When orthorhombic C3Si7 (Imm2) is calculated with SevenNet-0 (machine-learned potential), the B_0 is 135 GPa.

We ran r²SCAN on trigonal Sn3S2Se (P-3m1) (at the lattice parameters of Pb3S2Se) and found that its B_0 is 39 GPa.